Calculated properties

When Sc2HfN3 (space group P-3m1, No. 164) is calculated with DFT (PBEsol), the elastic constant C33 is 457.7 GPa, the elastic constant C44 is 182.6 GPa, the Drude plasma energy (mean over directions) is 5.383 eV, the Drude plasma energy (in the basal plane) is 5.741 eV, the Drude plasma energy (along c) is 4.586 eV and the resistivity times mean free path, ρλ (mean over directions) is 14.55 10⁻¹⁶ Ω m².

When Ba2BN2I (space group R-3m, No. 166) is calculated with DFT (PBEsol), the elastic constant C33 is 57.30 GPa, the elastic constant C44 is 5.84 GPa, the Poisson's ratio (Hill average) is 0.382, the longitudinal speed of sound in a polycrystal is 3.426 km/s, the transverse speed of sound in a polycrystal is 1.497 km/s and the elastic Debye temperature is 169.4 K.

We ran DFT (PBEsol) on FrKCl2 (space group R-3m, No. 166) and found that its elastic constant C33 is 23.91 GPa, its elastic constant C44 is 12.13 GPa, its Poisson's ratio (Hill average) is 0.290, its longitudinal speed of sound in a polycrystal is 2.608 km/s, its transverse speed of sound in a polycrystal is 1.417 km/s and its elastic Debye temperature is 141.9 K.

We ran DFT (PBEsol) on Sc3Pb (space group P63/mmc, No. 194) and found that its elastic constant C33 is 117.6 GPa, its elastic constant C44 is 43.96 GPa, its Poisson's ratio (Hill average) is 0.289, its longitudinal speed of sound in a polycrystal is 4.242 km/s, its transverse speed of sound in a polycrystal is 2.310 km/s and its elastic Debye temperature is 270.8 K.